Computed values

Q: What does LAK give for Nb4Te7S [P3m1] (remark: doubtful: it includes the strain energy of another functional's geometry)?
A: The energy of mixing from NbTe2 and NbS2 in the P-3m1 structure is 35.87 meV/atom.